Calculated properties

crystal	symmetry	system	theory	remark	result
In adatom on a free-standing 1T-SnS2 monolayer with a nearest-neighbour S divacancy across the layer, one vacancy in the top and one in the bottom face	-	-	HSE06+rVV10 on r2SCAN+rVV10 geometries	not checked against measurements	ΔE‡ for passage through the sheet, relative to the landing site 1.44 eV; permeation barrier across the sheet, referenced to the lowest-energy site 1.38 eV
InGaZnO4 in a low-density amorphous state at 4.75 g/cm³	-	O atom (bonded to 1 In and 2 Ga; 3.53 Å from the defect) at an O vacancy holding one H (charge +1; as H on metal; the missing O was bonded to 1 In, 1 Ga and 1 Zn; nearest metals In at 2.0 Å, Zn at 2.0 Å, Ga at 3.4 Å, In at 3.6 Å and Zn at 4.1 Å)	LAK on r2SCAN geometries	such values missed their lab check; a learned potential made the glass	C_Q (e²qQ/h) of ¹⁷O 4.04 MHz
CO on the hydroxylated (-111) facet of monoclinic-phase ZrO2 bearing 4.5 bridging OH nm⁻²	-	intact molecule, surface coverage 0.75 nm^-2	r2SCAN+rVV10	-	surface preparation energy (distortion to the adsorption geometry) 0.03 eV; adsorbate strain energy (distortion/interaction analysis) 0.00 eV; interaction energy of the deformed adsorbate and surface -0.54 eV; nonlocal dispersion contribution to the adsorption energy -0.14 eV; ZPE change on adsorption 0.05 eV; highest normal-mode wavenumber of the adsorbate in the harmonic approximation 2213 cm⁻¹
tungsten oxytrichloride	P42/mnm, No. 136	-	optB88-vdW//rev-vdW-DF2	not checked against measurements; has imaginary modes	harmonic-phonon ΔHf at 298 K relative to W(s), O2(g) at 1 bar and Cl2(g) at 1 bar -1.479 eV atom⁻¹
the reaction SiH3SiH2SiH2* → SiH3SiH2* + SiH2* on Ru/Si-terminated CsCl-type RuSi(110)	-	-	r2SCAN+rVV10//rev-vdW-DF2	the same calculation in rev-vdW-DF2 missed its lab check; an adsorbate has partly split; the barrier may be too low, as DFT didn't follow the whole path	intrinsic activation energy of the surface step, from the adsorbed reactant 0.88 eV
Ru(0001)-p(2×2)-O (θ = 1/4, hcp sites)	-	Hf atom (bonded to 4 Cl, and to O of the surface) of intact adsorbed HfCl4, adsorbate coverage of 0.99 per nm²	PBEsol ΔSCF on r2SCAN+rVV10 geometries	its lab check passed, but had no case like this; its calibration, in a metal, may not carry over; less sure for a transition metal in a compound	EB(Hf 4f7/2) (EF = 0, calibrated to one experimental line) 15.92 eV
gas-phase dissociative electron attachment e⁻ + AlMe2(CH2SiMe3) → AlMe2 + CH2SiMe3⁻	-	-	PBE0-D3(BJ)//ωB97X-D3(BJ)	not checked against measurements	thermochemical threshold at 0 K 2.74 eV
monoclinic (P21/c) HfO2 with Ca on 3.12% of the cation sites and compensating vacancies on 1.56% of the O sites	-	clamped to the polar phase's (111) plane at +2% biaxial strain, in its own lowest orientation, one quasi-random Hf31CaO63 cell	r2SCAN+rVV10	not checked against measurements	pseudocubic short-axis length 4.943 Å; bpc (apc ≤ bpc ≤ cpc) 5.107 Å; pseudocubic long-axis length 5.305 Å
ferroelectric orthorhombic hafnium oxide	-	vacancy–H defect pair (V_Hf–H_i), ground-state structure at each charge state q	DD-r2SCAN	not checked against measurements	ε(3−/−) − Ev 2.02 eV; pressure coefficient of ε(-1/-3) − EV 8 meV/GPa; pressure derivative of the (-1/-3) level depth below the conduction-band minimum 3 meV/GPa
tantalum	Im-3m, No. 229	O atoms randomly occupying interstitial sites, 12.0 defects per 100 lattice sites, static lattice, directionally averaged	r2SCAN + Kubo-Greenwood on PBEsol geometries	not checked against measurements	ρ0 67.3 micro-ohm cm; ratio of residual resistivity ρ0 to defect content 5.6 μΩ cm per % of sites
beta-silicon nitride	P63/m, No. 176	Ge–vacancy defect pair (Ge_Si–V_Si), charge -1, spin 1/2, about C1 symmetry, nucleus: N with 2 Si at 1.69 Å, with the most spin	hybrid DFT (HSE06)	-	integrated p spin density inside the atomic PAW sphere 0.509 electrons
perovskite-phase KTaO3	-	(001)-oriented film under -2% biaxial strain, space group P4mm, pseudocubic axes with a ≤ b, single domain, 0 K, constant strain	DFT-PBEsol	the same calculation in r2SCAN+rVV10 missed its lab check; the cell is polar, so this may be a frozen ferroelectric's response; the soft mode is very sensitive to the pseudopotentials	mean zero-frequency dielectric permittivity ε(0) 42.1; static dielectric constant perpendicular to the film 27.6; static dielectric constant along a 49.4; εb(0) 49.4; static permittivity εc 27.6
monoclinic (P21/c) Hf0.5Zr0.5O2 with Mg on 6.25% of the cation sites and compensating vacancies on 3.12% of the O sites	-	clamped to the polar phase's (001) plane at -2% biaxial strain, in its own lowest orientation, one quasi-random Hf15Zr15Mg2O62 cell	HSE06 on r2SCAN+rVV10 geometries	not checked against measurements	calculated electronic band gap (counting any defect levels) 5.42 eV
gas-phase reaction MgCl(NHtBu) → MgCl + NHtBu	-	-	r2SCAN-D4//PBE0-D3(BJ)	not checked against measurements	BDE_298 297.6 kJ/mol
bare, unpassivated (0001) surface of the α polymorph of Al2O3	-	surface Al atom (bonded to 3 O, and to N of the adsorbate; 0.3 Å above the adsorbate-free surface's top heavy atom) beside intact adsorbed SiH2(NEt2)2, adsorbate coverage of 0.73 per nm²	r2SCAN+rVV10	partly dissociated, with a bond stretched by over 18%	smallest bonded Al–O distance 1.73 Å; longest Al–O bond length 1.74 Å; d(Al–N_ads) 1.90 Å
3C-silicon carbide	F-43m, No. 216	Ru on the Si site, ground-state structure at each charge state q	DD-r2SCAN	not checked against measurements	isotropic elastic dipole in charge state 0 (positive for lattice expansion) 7.8 eV
electron-induced dipolar dissociation of gaseous CH2FCH2 into CH2F⁺ and CH2⁻	-	parent molecule: 2-fluoroethyl radical	B2GP-PLYP-D3(BJ)//ωB97X-D3(BJ)	not checked against measurements	thermochemical threshold at 0 K 12.68 eV
HfCl4 on am-SiO2 with a surface OH concentration of 4.1×10¹⁴ cm⁻²	-	intact molecule, surface coverage 0.69 nm^-2	r2SCAN+rVV10	distant slab atoms move, so it may depend on the cell's size; one small patch, and a learned potential made the glass; the surface is metastable, as it has a lower form	surface preparation energy (distortion to the adsorption geometry) 0.52 eV; adsorbate strain energy (distortion/interaction analysis) 1.05 eV; interaction energy of the deformed adsorbate and surface -2.90 eV; nonlocal dispersion contribution to the adsorption energy -0.45 eV; ZPE change on adsorption 0.02 eV; highest normal-mode wavenumber of the adsorbate in the harmonic approximation 378 cm⁻¹
bare TiN(100)	-	reaction ethanedithiol → C2H5S2* + H* (by S-H scission, with the H going to the surface's N; ethanedithiol = 1,2-ethanedithiol), 1.16 nm² cell	optB88-vdW//r2SCAN+rVV10	r2SCAN+rVV10 missed its lab check on barriers	saddle-point energy relative to the isolated reactants -0.98 eV
Si(100)-(2×1), with one H on each dimer atom	-	F atom (bonded to Ta; F-Ta 1.84 Å) of intact adsorbed TaF5, coverage 0.85 per nm²	r2SCAN+rVV10	-	height h above the top non-H atom of the adsorbate-free slab 3.8 Å
Mo	Im-3m	interstitial N at the 1/2⟨111⟩ 71° mixed dislocation, Burgers vector 1/2⟨111⟩, line along ⟨111⟩, glide plane (110), one defect per 8.1 Å of line	DFT-PBEsol	the same calculation in r2SCAN missed its lab check in other metals	binding energy to the dislocation (positive = attractive) 1.51 eV
non-crystalline In-Ga oxide of metal composition In:Ga = 3:1	-	O atom (bonded to 4 In at 2.14 to 2.30 Å), melt-quench model no. 2, without defects	DFT (r2SCAN)	such values missed their lab check; a learned potential made the glass	C_Q (e²qQ/h) of ¹⁷O 2.40 MHz; quadrupolar asymmetry 0.89
rutile TiO2 with 1 Al for Ti and 1 V for Ti in 16 formula units	-	lowest arrangement found, stress-free, space group Cm, the ideal rutile cell's axes a ≤ b	DFT (LDA)	the same calculation in r2SCAN+rVV10 missed its lab check; the cell is polar, so this may be a frozen ferroelectric's response; undoped rutile TiO2 comes out much too soft	soft-mode frequency ωs in the a direction 91 cm⁻¹; soft-mode frequency along the b axis 91 cm⁻¹; soft-mode frequency (E ∥ c) 71 cm⁻¹; soft-mode share of the a-axis lattice permittivity 0.21; Δε_soft/ε_ion along b 0.21; proportion of the ionic dielectric response along c arising from the soft phonon 0.11
a-SiO2 (1 OH per 6 Si, Si36O75H6 supercell)	-	reaction Si-OH + NH3 → Si-NH2 + H2O of one molecule with one Si-OH bond, at one 1.61 Å bond picked as typical, with the attacked Si bonded to 4 O, and the leaving O to 1 H and 1 Si at an angle of 125° to the bond, in the product	r2SCAN+rVV10	the glass is a bond-switching model	distance between the attacked Si and the N of the molecule 1.69 Å